Simulation summary

Calculations on BaCaHf$_{2}$O$_{6}$ [P4/mmm] with v2-sregTM yield a conduction-band effective mass of 0.49 m_e.

With rVV10, we obtain for C$_{2}$H$_{5}$F$_{6}$N$_{2}$As [P2$_{1}$/c] a conduction-band effective mass of 1.45 m_e.

With optB86b-vdW, we obtain for CdHgZn$_{2}$Te$_{4}$ [Cm] (remark: doubtful: the gap is so narrow that the bands may be inverted) a conduction-band effective mass of 0.03 m_e.

With rev-vdW-DF2, we obtain for SrCaSCl$_{2}$ [P2/m] a conduction-band effective mass of 0.71 m_e.

Calculations on SrCaSn$_{2}$O$_{6}$ [P4/mmm] with DFT-r2SCAN yield a conduction-band effective mass of 0.24 m_e.

With DFT-r2SCAN, we obtain for La2ScLuO6 [Pm] (on the lattice of La2YLuO6) a conduction-band effective mass of 1.53 m_e.

Calculations on Mg$_{2}$HgZnS$_{4}$ [I$\bar{4}$2m] with GLLB-SC yield a conduction-band effective mass of 0.24 m_e.

With DFT-PBEsol, we obtain for AuAs$_{3}$O$_{6}$ [P2/m] (remark: doubtful: the gap is so narrow that the bands may be inverted) a conduction-band effective mass of 0.66 m_e.

Calculations on Ag$_{3}$SO$_{4}$F [P$\bar{4}$3m] (-1.2% isotropic strain within the (001) plane) with DFT-PBEsol yield a conduction-band effective mass of 0.41 m_e.

Calculations on tetragonal KRb3Li4Te4 [I4mm] (-1% isotropic strain within the (001) plane) with N12 yield a conduction-band effective mass of 0.23 m_e.

Calculations on Ca$_{2}$MnBr$_{6}$ [R$\bar{3}$] with DFT (LDA) (remark: doubtful) yield a conduction-band effective mass of 3.58 m_e.

With LAK, we obtain for Ga$_{2}$S$_{2}$Te [I4$_{1}$md] (-0.5% uniaxial strain parallel to [100]) (remark: doubtful: the cell may not be fully relaxed) a conduction-band effective mass of 0.43 m_e.

Calculations on Cs3MoO3Br3 [R3] with DFT-r2SCAN (remark: doubtful) yield a conduction-band effective mass of 4.58 m_e.

With HSE06+D3, we obtain for GeBr4 [C2/c] (at 8 GPa) a conduction-band effective mass of 0.97 m_e.

Calculations on PbTiAs$_{2}$O$_{8}$ [C2/m] (+4.5% isotropic strain within the (010) plane) with MGGAC yield a conduction-band effective mass of 1.61 m_e.

With DFT-r2SCAN, we obtain for Sc$_{2}$S$_{3}$ [Fddd] (+2.4% isotropic strain within the (001) plane) (remark: doubtful) a conduction-band effective mass of 0.53 m_e.

Calculations on Sr$_{2}$SiCN$_{4}$ [C2/m] (-0.8% isotropic strain within the (001) plane) with DFT-PBEsol yield a conduction-band effective mass of 0.56 m_e.

With EV93, we obtain for MgCd$_{2}$Hg$_{2}$Se$_{5}$ [R3m] a conduction-band effective mass of 0.07 m_e.

Calculations on C$_{2}$Br$_{3}$N [Cmc2$_{1}$] (at a pressure of 3 GPa) with HISS yield a conduction-band effective mass of 1.07 m_e.

With HLE16, we obtain for K$_{2}$TeO$_{2}$F$_{4}$ [I4/m] a conduction-band effective mass of 2.19 m_e.

With TASK, we obtain for C$_{6}$H$_{4}$BCl$_{3}$N$_{2}$Se [C2/m] (at a pressure of 6 GPa) a conduction-band effective mass of 2.27 m_e.

Calculations on KAlSe$_{2}$ [I4/mcm] (-1.2% isotropic strain within the (001) plane) with HLE17 yield a conduction-band effective mass of 0.30 m_e.

Calculations on Hf2Zr2S7Se [P3m1] (+2% uniaxial strain along [0001]) with DFT-r2SCAN yield a conduction-band effective mass of 0.68 m_e.

Calculations on Na2SiMoN4 [I-4] with HISS yield a conduction-band effective mass of 1.80 m_e.